Simulation summary

With BEEF-vdW, we obtain for Sr2PdPtSn6 (Amm2, no. 38) (remark: doubtful: it includes the strain energy of another functional's geometry) a formation energy of -0.5 eV per atom.
Calculations on ordered Rb0.2Cs0.6K0.2F (Cm, no. 8) with DFT (PBEsol) yield a formation energy of -2.7 eV per atom.
With r2SCAN+D3(BJ), we obtain for Zr2SnAsTe2 (P-4m2, no. 115) a formation energy of -0.9 eV per atom.
With hybrid DFT (HSE06), we obtain for MgScGe2 (P4/mmm, no. 123) a formation energy of -0.4 eV per atom.
With DFT (r2SCAN), we obtain for ZnAlInO4 (Imma, no. 74) a formation energy of -2.3 eV per atom.
With r2SCAN+rVV10, we obtain for Sc3Tl2InS6 (C2/m, no. 12) a formation energy of -1.6 eV per atom.
Calculations on BaCaCdSb2 (Cmc21) with DFT (r2SCAN) yield a formation energy of -1.1 eV per atom.
With WC, we obtain for Ba2InBiO6 (R-3, no. 148) a formation energy of -2.0 eV per atom.
Calculations on ordered Ga0.8Al0.2P0.4Sb0.6 (R3m, no. 160) with hybrid DFT (HSE06) (remark: doubtful: it includes the strain energy of another functional's geometry) yield a formation energy of -0.3 eV per atom.
Calculations on LaCu2GeSi (I4mm, no. 107) with r2SCAN+rVV10 yield a formation energy of -0.6 eV per atom.
With TM, we obtain for Mg3Zr2 (R-3m, no. 166) a formation energy of 0.0 eV per atom.
Experimentally, CaCl2 (hydrophilite, Pnnm) has a formation enthalpy of -795 kJ/mol (298 K). With DFT (r2SCAN), we obtain for calcium chloride (Fm-3m, no. 225) a formation energy of -2.7 eV per atom.
With r2SCAN+rVV10, we obtain for ZrPt6Si4 (P-6m2) a formation energy of -0.8 eV per atom.
With PBEsol+D3, we obtain for Se2F (C2/m) (remark: doubtful: it includes the strain energy of another functional's geometry) a formation energy of -0.6 eV per atom.
With DFT (PBEsol), we obtain for CaNbB4 (P6/mmm) a formation energy of -0.6 eV per atom.
Calculations on K3O4F (I4/mmm, no. 139) with DFT (r2SCAN) yield a formation energy of -1.3 eV per atom.
With BLYP, we obtain for ordered In0.5Ga0.5AlBSb3 (Cm, no. 8) (remark: doubtful: it includes the strain energy of another functional's geometry) a formation energy of 0.1 eV per atom.
Calculations on Ta4W2Ru3 (P-3m1, no. 164) with MS0 yield a formation energy of -0.2 eV per atom.
Calculations on Heusler MnCo2Sb (Fm-3m) with DFT (LDA) yield a formation energy of 0.0 eV per atom.
With hybrid DFT (HSE06), we obtain for TiMo3 (Fm-3m, no. 225) (remark: doubtful: it includes the strain energy of another functional's geometry) a formation energy of -0.1 eV per atom.
In the lab, HfSi (Pnma) shows a formation enthalpy of -34 kcal/mol (298 K, listed as formation energy). With DFT (LDA), we obtain for hafnium monosilicide (P6_3/mmc, no. 194) a formation energy of -0.1 eV per atom.
With PET-OMAD-S+D3(BJ) (machine-learned potential), we obtain for As3P (P-1, no. 2) a formation energy of 0.1 eV per atom.
With PET-OMat-S+D3(BJ) (machine-learned potential), we obtain for Al7NP3As3 (R3m, no. 160) a formation energy of -0.5 eV per atom.
Calculations on Nb4W (R-3m) with PET-OMat-S (machine-learned potential) yield a formation energy of 0.0 eV per atom.